Task: estimate the B2GP-PLYP-D3(BJ)//ωB97X-D3(BJ) result for the gas-phase dissociative electron attachment e⁻ + Se(NH2)(OiPr) → Se(NH2)⁻ + OiPr (remark: not checked against measurements).
Answer: thermodynamic threshold energy at 0 K 1.00 eV

Q: What does PBE0-D3(BJ)//ωB97X-D3(BJ) give for the gas-phase dissociative electron attachment e⁻ + WF5(SMe) → WF4(SMe)⁻ + F (remark: not checked against measurements; a ground state's spin is unsure)?
A: The thermodynamic threshold energy at 0 K is 2.35 eV.